Calculated properties

| Compound | Functional | Remark | Result |
|---|---|---|---|
| amorphous bismuth silicon tellurium oxide (Bi0.21Si0.1Te0.69O1.895) | r2SCAN+rVV10 | a learned potential made the glass | harmonic phonon specific heat at 500 K 0.393 J/g·K; harmonic phonon specific heat at 600 K 0.405 J/g·K |
| amorphous Hf-Si-O (cation ratio Hf:Si = 64:36) | r2SCAN+rVV10 | a learned potential made the glass | harmonic phonon specific heat at 500 K 0.408 J/g·K; harmonic phonon specific heat at 600 K 0.426 J/g·K |
| amorphous silicon potassium germanium oxide (Si0.5K0.3Ge0.2O1.55) | r2SCAN+rVV10 | a learned potential made the glass; the cells have voids | harmonic phonon specific heat at 100 K 0.301 J/g·K; harmonic phonon specific heat at 150 K 0.423 J/g·K; harmonic phonon specific heat at 200 K 0.517 J/g·K; harmonic phonon specific heat at 250 K 0.594 J/g·K; harmonic phonon specific heat at 300 K 0.657 J/g·K; harmonic phonon specific heat at 400 K 0.750 J/g·K |
| amorphous Ti-doped SiO2 (23 cation % Ti) | r2SCAN+rVV10 | a learned potential made the glass | harmonic phonon specific heat at 100 K 0.263 J/g·K; harmonic phonon specific heat at 150 K 0.408 J/g·K; harmonic phonon specific heat at 200 K 0.529 J/g·K; harmonic phonon specific heat at 250 K 0.630 J/g·K; harmonic phonon specific heat at 300 K 0.714 J/g·K; harmonic phonon specific heat at 400 K 0.840 J/g·K |
| amorphous As-Se-Ge (40 at.% Se and 13 at.% Ge, balance As) | r2SCAN+rVV10 | a learned potential made the glass | harmonic phonon specific heat at 100 K 0.221 J/g·K; harmonic phonon specific heat at 150 K 0.267 J/g·K; harmonic phonon specific heat at 200 K 0.290 J/g·K; harmonic phonon specific heat at 250 K 0.302 J/g·K; harmonic phonon specific heat at 300 K 0.309 J/g·K; harmonic phonon specific heat at 400 K 0.317 J/g·K |
| amorphous SiN1.222 (mass density 2.8 g cm⁻³) | r2SCAN+rVV10 | a learned potential made the glass | harmonic phonon specific heat at 500 K 0.969 J/g·K; harmonic phonon specific heat at 600 K 1.03 J/g·K |
| amorphous ZrLaON (31.8 at.% Zr, 5.6 at.% La, 43.8 at.% O and 18.8 at.% N) | r2SCAN+rVV10 | a learned potential made the glass | harmonic phonon specific heat at 100 K 0.170 J/g·K; harmonic phonon specific heat at 150 K 0.260 J/g·K; harmonic phonon specific heat at 200 K 0.329 J/g·K; harmonic phonon specific heat at 250 K 0.379 J/g·K; harmonic phonon specific heat at 300 K 0.414 J/g·K; harmonic phonon specific heat at 400 K 0.459 J/g·K |
| amorphous SiBaYON (26.7 at.% Si, 7.6 at.% Ba, 3.8 at.% Y, 51.9 at.% O and 9.9 at.% N) | r2SCAN+rVV10 | a learned potential made the glass | harmonic phonon specific heat at 100 K 0.213 J/g·K; harmonic phonon specific heat at 150 K 0.314 J/g·K; harmonic phonon specific heat at 200 K 0.396 J/g·K; harmonic phonon specific heat at 250 K 0.464 J/g·K; harmonic phonon specific heat at 300 K 0.519 J/g·K; harmonic phonon specific heat at 400 K 0.602 J/g·K |
| amorphous Ge27Si24Se26Te23 | r2SCAN+rVV10 | a learned potential made the glass | harmonic phonon specific heat at 100 K 0.204 J/g·K; harmonic phonon specific heat at 150 K 0.249 J/g·K; harmonic phonon specific heat at 200 K 0.275 J/g·K; harmonic phonon specific heat at 250 K 0.291 J/g·K; harmonic phonon specific heat at 300 K 0.300 J/g·K; harmonic phonon specific heat at 400 K 0.311 J/g·K |
| amorphous silicon zirconium titanium boron oxide (Si0.73Zr0.12Ti0.09B0.06O1.97) | r2SCAN+rVV10 | a learned potential made the glass | harmonic phonon specific heat at 100 K 0.255 J/g·K; harmonic phonon specific heat at 150 K 0.390 J/g·K; harmonic phonon specific heat at 200 K 0.501 J/g·K; harmonic phonon specific heat at 250 K 0.594 J/g·K; harmonic phonon specific heat at 300 K 0.672 J/g·K; harmonic phonon specific heat at 400 K 0.789 J/g·K |
| amorphous Sn-Ga-O (cation ratio Sn:Ga = 80:20) | r2SCAN+rVV10 | a learned potential made the glass | harmonic phonon specific heat at 500 K 0.462 J/g·K; harmonic phonon specific heat at 600 K 0.478 J/g·K |
| amorphous tin gallium zinc oxide (Sn0.53Ga0.38Zn0.09O1.72) | r2SCAN+rVV10 | a learned potential made the glass | harmonic phonon specific heat at 500 K 0.492 J/g·K; harmonic phonon specific heat at 600 K 0.509 J/g·K |
| amorphous Al-Li-O (cation ratio Al:Li = 80:20) | r2SCAN+rVV10 | a learned potential made the glass | harmonic phonon specific heat at 500 K 1.10 J/g·K; harmonic phonon specific heat at 600 K 1.15 J/g·K |
| amorphous Se-Si-Sb-As (27 at.% Si, 8 at.% Sb and 7 at.% As, balance Se) | r2SCAN+rVV10 | a learned potential made the glass | harmonic phonon specific heat at 500 K 0.351 J/g·K; harmonic phonon specific heat at 600 K 0.355 J/g·K |
| amorphous silicon tantalum hafnium oxide (Si0.51Ta0.31Hf0.18O2.155) | r2SCAN+rVV10 | a learned potential made the glass | harmonic phonon specific heat at 100 K 0.159 J/g·K; harmonic phonon specific heat at 150 K 0.234 J/g·K; harmonic phonon specific heat at 200 K 0.295 J/g·K; harmonic phonon specific heat at 250 K 0.344 J/g·K; harmonic phonon specific heat at 300 K 0.383 J/g·K; harmonic phonon specific heat at 400 K 0.440 J/g·K |
| amorphous Ga-Se-S-Sb (29 at.% Se, 24 at.% S and 18 at.% Sb, balance Ga) | r2SCAN+rVV10 | a learned potential made the glass | harmonic phonon specific heat at 500 K 0.334 J/g·K; harmonic phonon specific heat at 600 K 0.337 J/g·K |
| amorphous Zr-Nb (46 at.% Nb, balance Zr) | r2SCAN | a learned potential made the glass; some cells are partly ordered | harmonic phonon specific heat at 500 K 0.267 J/g·K; harmonic phonon specific heat at 600 K 0.268 J/g·K |
| amorphous Se-Te-As (9 at.% Te and 5 at.% As, balance Se) | r2SCAN+rVV10 | a learned potential made the glass | harmonic phonon specific heat at 100 K 0.222 J/g·K; harmonic phonon specific heat at 150 K 0.257 J/g·K; harmonic phonon specific heat at 200 K 0.274 J/g·K; harmonic phonon specific heat at 250 K 0.282 J/g·K; harmonic phonon specific heat at 300 K 0.287 J/g·K; harmonic phonon specific heat at 400 K 0.293 J/g·K |
| amorphous Fe-W-B (15 at.% W and 14 at.% B, balance Fe) | r2SCAN | a learned potential made the glass | harmonic phonon specific heat at 100 K 0.179 J/g·K; harmonic phonon specific heat at 150 K 0.245 J/g·K; harmonic phonon specific heat at 200 K 0.283 J/g·K; harmonic phonon specific heat at 250 K 0.306 J/g·K; harmonic phonon specific heat at 300 K 0.320 J/g·K; harmonic phonon specific heat at 400 K 0.337 J/g·K |
| amorphous Si0.491N0.509:H (26 at.% H, mass density 2.3 g cm⁻³) | r2SCAN+rVV10 | a learned potential made the glass | harmonic phonon specific heat at 500 K 1.12 J/g·K; harmonic phonon specific heat at 600 K 1.21 J/g·K |
| amorphous B-N (46 at.% N, balance B, mass density 2.151 g cm⁻³) | r2SCAN+rVV10 | a learned potential made the glass | harmonic phonon specific heat at 500 K 1.36 J/g·K; harmonic phonon specific heat at 600 K 1.51 J/g·K |
| amorphous As14Se59Te27 | r2SCAN+rVV10 | a learned potential made the glass | harmonic phonon specific heat at 500 K 0.268 J/g·K; harmonic phonon specific heat at 600 K 0.270 J/g·K |
| amorphous tin zinc tungsten oxide (Sn0.48Zn0.34W0.18O1.84) | r2SCAN+rVV10 | a learned potential made the glass | harmonic phonon specific heat at 100 K 0.170 J/g·K; harmonic phonon specific heat at 150 K 0.245 J/g·K; harmonic phonon specific heat at 200 K 0.303 J/g·K; harmonic phonon specific heat at 250 K 0.346 J/g·K; harmonic phonon specific heat at 300 K 0.378 J/g·K; harmonic phonon specific heat at 400 K 0.420 J/g·K |
| amorphous Bi44Te56 oxide | r2SCAN+rVV10 | a learned potential made the glass | harmonic phonon specific heat at 100 K 0.157 J/g·K; harmonic phonon specific heat at 150 K 0.209 J/g·K; harmonic phonon specific heat at 200 K 0.246 J/g·K; harmonic phonon specific heat at 250 K 0.273 J/g·K; harmonic phonon specific heat at 300 K 0.293 J/g·K; harmonic phonon specific heat at 400 K 0.317 J/g·K |